DFT results

| Compound | Space group | Theory | Result | measured |
|---|---|---|---|---|
| orthorhombic Ti2HfC | Cmmm | DFT (r2SCAN) | lattice constant a 4.607 Å; lattice constant b 8.771 Å; lattice constant c 3.090 Å; density 7.613 g/cm³; mean distance to the nearest neighbour 2.147 Å | - |
| tetragonal Mg2SiO4 | I-42d | DFT (PBEsol) | lattice constant a 6.944 Å; lattice constant c 6.380 Å; density 3.038 g/cm³; mean distance to the nearest neighbour 1.742 Å | Mg2SiO4 (orthorhombic, Pnma): density = 3.21 g/cm³ (298 K) |